Simulation summary

At the r²SCAN+rVV10 level, cesium potassium iridium chloride (Cs<sub>2</sub>KIrCl<sub>6</sub>) [Fm-3m] shows an enthalpy of formation of -1.76 eV/atom.
At the DFT-r2SCAN level, BaNiScSe3 [C2/m] shows an enthalpy of formation of -1.66 eV/atom.
At the DFT-r2SCAN level, TiNbSnB [P-6m2] shows an enthalpy of formation of -0.54 eV/atom.
According to DFT-r2SCAN, nickel rhodium silicide (Ni<sub>3</sub>RhSi<sub>2</sub>) [Pmc2<sub>1</sub>] has an enthalpy of formation of -0.63 eV/atom.
At the r²SCAN+U+rVV10 level, sodium thallium chromium chloride (Na<sub>2</sub>TlCrCl<sub>8</sub>) [P2/m] shows an enthalpy of formation of -1.42 eV/atom.
According to DFT-r2SCAN, the Mn-Pd-Al compound Mn<sub>2</sub>Pd<sub>8</sub>Al [C2/m] has an enthalpy of formation of -0.47 eV/atom.
According to DFT-r2SCAN, La2Ni16Al [R3m] has an enthalpy of formation of -0.20 eV/atom.
According to DFT-r2SCAN, SrPt4Ga2Al [R-3m] has an enthalpy of formation of -0.87 eV/atom.